## amorphous In-Ga-Zn oxide (In:Ga:Zn = 1:1:4), random O atom, defect-free
r2SCAN with a full core hole results
remark: such values missed their lab check; a learned potential made the glass
average O K-edge NEXAFS onset energy (3 sites each bonded to 2 In and 2 Zn, 0.25 Mb cross-section criterion, 1 eV broadening, aligned using the experimental ZnO peak): 531.67 eV
O K-edge onset for O bonded to 1 In + 2 Ga + 1 Zn (σ = 0.25 Mb, 1 eV broadening, calibrated to expt. ZnO peak, avg. of 3 sites): 532.46 eV
O K-edge onset for O bonded to 1 In + 1 Ga + 1 Zn (σ = 0.25 Mb, 1 eV broadening, calibrated to expt. ZnO peak, avg. of 6 sites): 531.92 eV
O K-edge onset for O bonded to 1 In + 1 Ga + 2 Zn (σ = 0.25 Mb, 1 eV broadening, calibrated to expt. ZnO peak, avg. of 4 sites): 532.13 eV

## non-crystalline In–Ga–Zn oxide with [In]:[Ga]:[Zn] = 3:1:2, O atom (neighbours In at 2.04 Å (which has 6 O), In at 2.08 Å (6 O), In at 2.19 Å (6 O)), sample 7, generated by quenching, no defect introduced, smeared by 1 eV, energy axis anchored to the peak position measured for ZnO
LAK with a full core hole on r2SCAN geometries results
remark: such values missed their lab check; a learned potential made the glass
oxygen K-edge XAS onset (0.25 Mb cross-section threshold): 531.52 eV
absorption-weighted mean photon energy ⟨E⟩ at the O K edge from 528 to 548 eV: 538.24 eV
oxygen K-edge absorption peak energy (1st of 2 peaks): 533.5 eV
energy of the 2nd of 2 maxima in the oxygen K-edge X-ray absorption spectrum: 537.5 eV